First-principles data

r²SCAN predicts that a Ga atom (bonded to 4 O and 1 H; to 5 O without the defect; 1.73 Å from the defect) at an O vacancy holding two H (charge 0; as two H on metals; the missing O was bonded to 1 In, 1 Ga and 2 Zn; nearest metals Zn at 1.9 Å, Ga at 1.9 Å, Zn at 2.2 Å, In at 2.8 Å and Ga at 3.4 Å) in a-InGaZnO (In:Ga:Zn = 3:1:2) (remark: such values missed their lab check; a learned potential made the glass) has a ⁷¹Ga quadrupolar coupling constant C_Q of 10.1 MHz and an EFG asymmetry parameter η of 0.43. r2SCAN on HSE06 geometries predicts that interstitial O next to interstitial O in HfZrO4 (Pc) (polar orthorhombic phase, Hf and Zr in alternate (001) planes, charge -1, spin 1/2, about C1 symmetry, nucleus: O with 1 Zr at 2.06 Å and 2 Hf at 2.07 to 2.18 Å, 2.55 Å from the atom with the most spin) (remark: this charge is never the stable one; in a test radical the isotropic part was over 25% off the all-electron value) has an isotropic part of the ¹⁷O hyperfine tensor of -6.60 MHz and a ¹⁷O dipolar hyperfine coupling T (A∥ = a_iso + 2T) of -5.47 MHz. RPBE on rescaled r2SCAN geometries gives a free-standing (101) slab, 0.37 nm thick, of copper dialuminide (I4/mcm) (6 atomic layers, both faces Al-terminated and cut 0.34 Å above the next Cu layer) a N(EF) of 0.548 states/(eV atom). scalar-relativistic r2SCAN predicts that a two-atom system of uncharged F and Nb in free space (lowest electronic state found, classical scattering by the repulsive part of the potential, F striking Nb at rest, by laboratory energy) (remark: not checked against measurements) has a nuclear stopping power per unit atomic number density at 120 eV of 91.2 eV Å², a nuclear stopping power per unit atomic number density at 361 eV of 168 eV Å², a nuclear stopping power per unit atomic number density at 1204 eV of 287 eV Å² and a nuclear stopping power per unit atomic number density at 3613 eV of 391 eV Å². scalar-relativistic r2SCAN gives an isolated pair of neutral Co and Ni atoms (lowest electronic state found, the interaction energy over the bare nuclei's repulsion) (remark: not checked against measurements; r2SCAN's free Co atom has a configuration that isn't the lowest in CCSD(T)) a ratio of the interatomic potential to the unscreened nuclear Coulomb repulsion at 1.4 Å of 0.000918, a ratio of the interatomic potential to the unscreened nuclear Coulomb repulsion at 1.5 Å of 0.000466, a ratio of the interatomic potential to the unscreened nuclear Coulomb repulsion at 1.6 Å of 0.000154, a ratio of the interatomic potential to the unscreened nuclear Coulomb repulsion at 1.8 Å of -0.000215 and a ratio of the interatomic potential to the unscreened nuclear Coulomb repulsion at 2 Å of -0.000358. harmonic transition-state theory on rev-vdW-DF2 predicts that Rh(CH₂CHCHCH)_ads → Rh_ads + CH₂CHCHCH_ads on rhodium (111) (remark: this method missed its lab check on barriers) has a base-10 logarithm of the forward reaction rate constant in s⁻¹ at 200 °C of 7.6, a base-10 logarithm of the forward reaction rate constant in s⁻¹ at 300 °C of 8.6, a base-10 logarithm of the forward reaction rate constant in s⁻¹ at 400 °C of 9.2 and a log10(k_rev/s⁻¹) at 300 °C, per site at unit coverages of 10.5. scalar-relativistic ωB97M-V predicts that a two-atom system of uncharged F and Na in free space (lowest electronic state found, relative to the separate atoms) (remark: not checked against measurements) has an interaction energy at a separation of 0.1 Å of 7569.0 eV, an interaction energy at a separation of 0.125 Å of 5309.5 eV, an interaction energy at a separation of 0.15 Å of 3917.1 eV, an interaction energy at a separation of 0.2 Å of 2367.6 eV, an interaction energy at a separation of 0.25 Å of 1549.1 eV and an interaction energy at a separation of 0.3 Å of 1047.2 eV. r2SCAN on HSE06 geometries gives an interstitial copper atom (Cuᵢ) in low quartz (silica) (charge +2, spin 1/2, about C1 symmetry, nucleus: O with 2 Si at 1.63 to 1.67 Å, 2.4 Å from the atom with the most spin) a Voronoi atomic spin population ρ of 0.020 electrons. RPBE//rev-vdW-DF2 predicts that CHOH* → COH* + H* on N/Ti-terminated TiN(100) has a forward activation barrier from the adsorbed reactant of 1.22 eV. RPBE//r2SCAN+rVV10 predicts that the etch step *MgBr + HBr(g) → *MgBr-Br + H (on 1 O) (HBr splitting its H-Br bond; once the site has reacted with 1 HBr) on unpassivated MgO(100) surface (1.41 nm² cell) (remark: not checked against measurements) has an adsorption energy of the pre-reaction complex (negative if exothermic) of -0.28 eV. HSE06 on r2SCAN geometries predicts that an O atom (neighbours Zn at 1.91 Å (which has 4 O), Zn at 2.01 Å (3 O), Zn at 2.05 Å (4 O), Zn at 2.19 Å (4 O); 3.65 Å from the defect) at an O vacancy holding one H (charge 0; as H on metal; the missing O was bonded to 2 Ga and 2 Zn; nearest metals Ga at 1.8 Å, Zn at 2.6 Å, Zn at 2.8 Å, Zn at 3.3 Å and Ga at 3.4 Å) in amorphous GaZnO_x (Ga/Zn = 1/2) (remark: not checked against measurements; a learned potential made the glass; this form is never the stable one in HSE06) has an isotropic ¹⁷O hyperfine constant a_iso of -44.3 MHz, a ¹⁷O hyperfine tensor eigenvalue closest to zero of -31.3 MHz, an intermediate-magnitude ¹⁷O A-tensor principal component of -31.5 MHz and a ¹⁷O hyperfine coupling Azz (largest-magnitude principal value) of -70.1 MHz. r²SCAN gives an O atom (bonded to 2 In and 2 Zn; 2.51 Å from the defect) at interstitial H (charge -1; as a hydroxyl; nearest metals Ga at 2.4 Å, In at 2.4 Å, Zn at 2.5 Å, Zn at 2.7 Å and In at 3.1 Å) in a-InGaZnO (In:Ga:Zn = 2:2:1) (remark: not checked against measurements; a learned potential made the glass; metals trap two of the electrons, and in HSE06 such forms are almost never as stable as charge +1; includes a lasting rearrangement of the glass; without the cell's charged background, about 0.2 eV higher per unit of positive charge; with the core hole its sign may differ) an initial-state oxygen 1s core-electron binding energy minus its mean value in the film without defects of 0.07 eV and a defect-induced initial-state shift in the O 1s binding energy of the same atom of -0.22 eV. B2GP-PLYP-D3(BJ)//ωB97X-D3(BJ) predicts that the gas-phase dissociative ionization e⁻ + Ru(allyl)I(CO) → Ru(allyl)(CO)⁺ + I + 2 e⁻ (remark: not checked against measurements) has a thermochemical threshold Eth(0 K) of 10.09 eV. r2SCAN+rVV10 gives the 180° wall between polar domains on the (112̄0) plane of wurtzite LiI (the armchair inversion boundary) (remark: not checked against measurements; small changes of the gap are unreliable) a theoretical Eg (of a single domain, on the supercell's k-mesh) of 5.04 eV, a theoretical Eg (with the walls, on the supercell's k-mesh) of 5.00 eV, a valence-band edge shift with respect to the single domain of 0.04 eV and a conduction band edge energy referenced to the single-domain conduction band edge of 0.00 eV. ωB97M-V//ωB97X-D3(BJ) gives gaseous nOctSH (name: 1-octanethiol) an energy of the optimised cation relative to the vertically ionised molecule of -0.34 eV. r2SCAN+rVV10 gives a substrate-free HfO₂ film with a thickness of 8 cation layers, cut parallel to the (110) plane of the polar Pca21 crystal (polar axis c, with 1 × (O added as a peroxide) on each face per 36 Å² cell) (remark: not checked against measurements) an effective coordination number in cation layer 7, counted from the surface with the higher vacuum level of 7.0 and an effective coordination number in cation layer 8, counted from the surface with the higher vacuum level of 5.8. LAK on r2SCAN geometries gives a Ga atom (bonded to 4 O at 1.83 to 1.93 Å) in InGaZnO₄ (amorphous, low density, 4.75 g/cm³) (defect-free, quenched sample 2) (remark: such values missed their lab check; a learned potential made the glass) a ⁷¹Ga quadrupolar coupling constant C_Q of 23.7 MHz. DD-PBE0 on HSE06 geometries gives an oxygen–platinum defect pair (Oᵢ–Pt_Si) in c-silicon (charge -1, spin 1/2, about Cs symmetry, nucleus: Si with 1 Pt at 2.34 Å and 3 Si at 2.34 to 2.36 Å, 2.34 Å from the atom with the most spin, mean of 2 alike) (remark: sensitive to the k-mesh; rough, as it's sensitive to the k-mesh; the isotropic part lacks core polarization) a ²⁹Si isotropic hyperfine coupling constant of -82.8 MHz and a ²⁹Si anisotropic hyperfine parameter b (with A∥ = a + 2b) of -15.3 MHz. r²SCAN gives an interstitial phosphorus atom (Pᵢ) in nickel monoaluminide (Pm3̄m) (another low site, P next to 4 Ni and 2 Al, 1.41 Å from the nearest ideal Ni site) a P vibrational energy ħω (lowest of three modes, frozen host lattice) of 36 meV, an intermediate ħω of the three localized P modes in a rigid host lattice of 53 meV and a vibrational quantum hν of P in a rigid host (stiffest of three modes) of 57 meV. HSE06 on r2SCAN+rVV10 geometries gives calcium-doped HfO₂ in the polar Pca2_1 phase, Ca on 3.12% of cation sites with compensating V_O on 1.56% of O sites (clamped to the polar phase's (111) plane at +3% biaxial strain, in its own lowest orientation, one quasi-random Hf31CaO63 cell) (remark: not checked against measurements) a theoretical Eg (counting any defect levels) of 5.29 eV. r²SCAN predicts that a free-standing 0.8 nm thick (0001) film of MoP (P-6m2) (5 atomic layers, both faces Mo-terminated) (remark: magnetic here, unlike the bulk, perhaps spuriously; functionals differ widely on its moments) has a max. site magnetic moment of 0.29 μB, a lowest signed atom-resolved magnetic moment (positive along the largest moment) of -0.02 μB and a sum of local magnetic moments per 5-atom cell of 0.77 μB. rev-vdW-DF2//r2SCAN+rVV10 predicts that the β-Si₃N₄(0001) surface bearing 6.0 OH and 6.0 NH per nm², with adsorbed HBr (coverage 0.67 per nm², intact) (remark: not checked against measurements; the surface is metastable, as it has a lower form) has an Ead (negative values indicate attraction to the surface) of -0.29 eV. rev-vdW-DF2 predicts that the elementary step MoO₂(C₂H₅)Br* + * → MoO₂(C₂H₄)Br* + H* on Mo(110) (remark: this method puts whole depositions too far uphill) has a reaction energy with each species adsorbed separately of -0.63 eV. RPBE gives ruthenium (P6₃/mmc) (in biaxial tension in (0001), equal strains in the plane, free along its normal) an average biaxial true stress at 12% equibiaxial strain of 32.3 GPa, an average biaxial true stress at 14% equibiaxial strain of 32.2 GPa and an average biaxial true stress at 16% equibiaxial strain of 30.3 GPa. r2SCAN+rVV10//rev-vdW-DF2 predicts that the reaction of WO₂Cl₂(g) with 5 SiH₂I₂(g) to give WSi₂(s), SiCl₂(g), 2 SiO(g) and 10 HI(g) (remark: this method missed its lab check, putting depositions too far uphill) has an electronic reaction energy ΔEr of 9.82 eV, a reaction free energy ΔG(T = 200 °C, pi = 1 bar for each gas) of 5.07 eV, a reaction free energy ΔG(T = 300 °C, pi = 1 bar for each gas) of 4.19 eV and a reaction free energy ΔG(T = 400 °C, pi = 1 bar for each gas) of 3.31 eV. LAK on r2SCAN geometries predicts that an O atom (bonded to 4 In and 1 Zn at 1.99 to 2.63 Å) in a-InGaZnO (In:Ga:Zn = 2:1:2) (defect-free, quenched sample 2) (remark: such values missed their lab check; a learned potential made the glass; the sign means little, as η is near 1) has a C_Q(¹⁷O) of -1.27 MHz. r²SCAN predicts that F on O's site next to a vacancy of O in theta-Al2O3 (C2/m) (in the lowest form on its migration path) (remark: the pair may not be bound; a rival form or path lies close; not checked against measurements) has a relaxation volume (charge state +3, electron reservoir at the VBM) of 4.2 Å3 and a relaxation volume for q = +3, EF at the CBM of 25.8 Å3. HSE gives oxygen vacancy in amorphous In–Ga–Zn–O (In:Ga:Zn = 4:2:3) (mean over 4 sites with 1 In + 1 Ga + 1 Zn around the O site) (remark: a learned potential made the glass; probably too shallow; leaves out levels buried in the valence band; some of its traps are shallow in r2SCAN, and may ionise in a larger cell) a filled KS defect level referenced to the conduction-band minimum, charge 0 of -1.28 eV. harmonic transition-state theory on optB88-vdW//rev-vdW-DF2 gives the reaction CoO(tmeda)* → Co(tmeda)* + O* on Co(0001) (tmeda: tetramethylethylenediamine) (remark: the same calculation in rev-vdW-DF2 missed its lab check on barriers) a base-10 logarithm of the forward reaction rate constant in s⁻¹ at 200 °C of 11.6, a base-10 logarithm of the forward reaction rate constant in s⁻¹ at 300 °C of 11.8, a base-10 logarithm of the forward reaction rate constant in s⁻¹ at 400 °C of 11.9 and a log10(k_rev/s⁻¹) at 300 °C, per site at unit coverages of 11.0. r2SCAN+rVV10 predicts that one Ag atom on a free-standing trigonal-prismatic (1H) WS₂ monolayer with two adjacent S top-bottom pairs missing (where it lands) (remark: this method missed its lab check) has an absolute out-of-plane displacement from the sheet mid-plane of 2.20 Å. CCSD(T)//ωB97X-D3(BJ) gives the gas-phase dissociative ionization e⁻ + Me2S → CH3SCH2⁺ + H + 2 e⁻ (parent molecule: dimethyl sulfide) (remark: not checked against measurements) a thermochemical threshold Eth(0 K) of 10.93 eV. optB88-vdW//rev-vdW-DF2 gives the reaction Ir(EtCp)(CO)2(g) + 1/4 O2(g) → Ir(s) + cyclo[C(CHCH3)CHCHCHCH](g) + 2 CO(g) + 1/2 H2O(g) (remark: this method missed its lab check, putting depositions too far uphill) an electronic reaction energy ΔEr of 1.09 eV, a reaction free energy ΔG(T = 200 °C, pi = 1 bar for each gas) of -0.72 eV, a reaction free energy ΔG(T = 300 °C, pi = 1 bar for each gas) of -1.06 eV and a reaction free energy ΔG(T = 400 °C, pi = 1 bar for each gas) of -1.40 eV.